GGA-PBEsol predicts that CsKTeCl4I2 [I-4m2, tetragonal] has a strong-absorption onset (α = 10 μm⁻¹) of 2.119 eV, a reflectance at 589 nm of 29.68 %, an optical constant n at 589 nm of 3.340, an Im(ñ) at 589 nm of 0.405, an optical constant n at 193 nm of 2.100 and an Im(ñ) at 193 nm of 0.534. r²SCAN predicts that a (001)-oriented Fe4B3 surface [C2/c, monoclinic] (slab thickness = 3.7 Å) (remark: doubtful) has a work function of 4.61 eV. MACE-MPA-0 (machine-learned potential) predicts that a substitutional tantalum atom in hcp cobalt (substituted fraction x = 1/36) has an energy of substitution of -0.04 eV. r²SCAN+D3(BJ) predicts that a 2D sheet of ZrTeSe4 [C2/m, monoclinic] (1-layer slab) has a computed minimum direct band gap of 1.212 eV. HSE gives Sr2Au4Al3Ge [P-4m2] an electronic density of states near the Fermi level (within about 0.4 eV) of 0.349 states/eV per atom. GGA-PBEsol predicts that a neutral vacant strontium site in BaSrMg4 [F-43m, cubic] (pure-element reservoirs, 24-atom supercell) (remark: doubtful) has a formation energy of 1.68 eV. SCAN gives HfZrSi2 [Amm2, orthorhombic] an electronic density of states near the Fermi level (within about 0.4 eV) of 0.301 states/eV per atom. PET-OMat-S (machine-learned potential) predicts that a (100)-oriented YTi2Ga2 surface [I4/mmm, tetragonal] (slab thickness = 8.0 Å) has a surface energy of 1.44 J/m². PBEsol+DMFT predicts that ScFeSi [P4/nmm, tetragonal] has a long-time d-shell moment in the paramagnet (maximum over sites) of 0.250 μB, a largest instantaneous d-shell magnetic moment of 1.659 μB and a quasiparticle mass renormalisation of 1.238. GGA-PBEsol gives Ag3CuIn3 [P63/mmc, hexagonal] (remark: without LO-TO splitting) a highest Γ-point phonon frequency of 182 cm-1. TM gives a (100)-oriented LaGa2Al4 surface [Cmmm, orthorhombic] (slab thickness = 6.3 Å) (remark: doubtful) an electronic density of states near the Fermi level (within about 0.2 eV) of 0.531 states/eV per atom. r²SCAN+D3(BJ) gives Mg2Al2S3Te2 [P-3m1, trigonal] a cell volume per atom of 23.8 A^3/atom. GGA-PBEsol gives MgCd2ZnO4 [Cmmm, orthorhombic] a K0 of 134 GPa. r²SCAN predicts that Rb2FeI4 [P21] has a unit cell dimension a of 7.848 Å, a cell length b of 8.339 Å and a lattice parameter c of 10.24 Å. GGA-PBEsol gives Fe6SiGe2 [P-62m] a unit cell dimension a of 6.445 Å, a lattice parameter c of 2.930 Å, a ρ_calc of 8.008 g/cm³, an avg. NN distance rNN of 2.357 Å and a closest atom–atom distance of 2.273 Å. GGA-PBEsol gives the (0001) surface plane of CaZrO3 (calcium zirconate) [R-3, rhombohedral] (slab thickness = 10.1 Å) an electron affinity of 0.77 eV.